DFT results

formula  space group  method  result
C8H6N3NaO2  C2/c  r2SCAN+rVV10  minimum C–H interatomic distance 1.08 Å; minimum C–O interatomic distance 1.25 Å; shortest N–N distance 1.30 Å; minimum C–N interatomic distance 1.35 Å; minimum Na–O interatomic distance 2.24 Å
CH₂CoO₃  R3̄, No. 148  r2SCAN+U+rVV10  minimum H–O interatomic distance 0.97 Å; minimum H–C interatomic distance 1.10 Å; minimum C–O interatomic distance 1.25 Å; minimum Co–O interatomic distance 2.03 Å